First-principles data

Calculations on K2TaO3F in I4mm with r2SCAN yield a closest Ta–O contact distance of 1.83 angstrom, a closest Ta–F contact distance of 2.23 angstrom and a closest K–F contact distance of 2.62 angstrom. With r²SCAN+rVV10, we obtain for Cs6RaCl8 in Fm-3m a closest Ra–Cl contact distance of 3.13 angstrom and a closest Cs–Cl contact distance of 3.47 angstrom. With r²SCAN+rVV10, we obtain for Rb2TbHoTe4 in P2/m a closest Ho–Te contact distance of 3.08 angstrom, a closest Tb–Te contact distance of 3.10 angstrom and a closest Rb–Te contact distance of 3.60 angstrom. With r²SCAN+rVV10, we obtain for TmSCl in Pmmn a closest Tm–Cl contact distance of 2.61 angstrom and a closest Tm–S contact distance of 2.66 angstrom. With r2SCAN, we obtain for La3PuO8 in Cmcm a closest Pu–O contact distance of 1.96 angstrom and a closest La–O contact distance of 2.35 angstrom. With r2SCAN, we obtain for SrHfTaIr2 in I-4m2 a closest Hf–Ir contact distance of 2.64 angstrom, a closest Ta–Ir contact distance of 2.64 angstrom and a closest Sr–Ir contact distance of 3.45 angstrom. With r2SCAN, we obtain for BaNiRhSn2 in I-4m2 a closest Ni–Sn contact distance of 2.58 angstrom, a closest Rh–Sn contact distance of 2.58 angstrom and a closest Ba–Sn contact distance of 3.66 angstrom. With r2SCAN, we obtain for VP in I4_1md a closest V–P contact distance of 2.38 angstrom. With r2SCAN, we obtain for LiAcPd2Ge in I-4m2 a closest Li–Pd contact distance of 2.54 angstrom, a closest Pd–Ge contact distance of 2.54 angstrom and a closest Ac–Pd contact distance of 3.33 angstrom. With r²SCAN+rVV10, we obtain for BiNpCl6 in R-3 a closest Bi–Cl contact distance of 2.72 angstrom and a closest Np–Cl contact distance of 2.74 angstrom. With r2SCAN, we obtain for Ni7SbAs2 in I4/mmm a closest Ni–As contact distance of 2.32 angstrom, a distance between nearest nickel atoms of 2.60 angstrom and a closest Ni–Sb contact distance of 2.60 angstrom. Calculations on CuAuAl2 in Pmm2 with r2SCAN yield a closest Cu–Al contact distance of 2.54 angstrom and a closest Au–Al contact distance of 2.57 angstrom. With r2SCAN, we obtain for ZrSnSb in Fddd a distance between nearest antimony atoms of 2.96 angstrom, a distance between nearest zirconium atoms of 2.97 angstrom and a closest Zr–Sn contact distance of 3.00 angstrom. Calculations on SrCu2Sn in R-3m with r2SCAN yield a closest Cu–Sn contact distance of 2.61 angstrom and a closest Sr–Cu contact distance of 3.04 angstrom. Calculations on MnF4 in P4_2/mnm with r²SCAN+U+rVV10 yield a closest Mn–F contact distance of 1.71 angstrom. Calculations on C4H10N3O5P in P-1 with r²SCAN+rVV10 yield a closest H–O contact distance of 0.98 angstrom, a closest H–N contact distance of 1.02 angstrom, a closest C–H contact distance of 1.08 angstrom, a closest C–N contact distance of 1.32 angstrom and a closest P–O contact distance of 1.51 angstrom.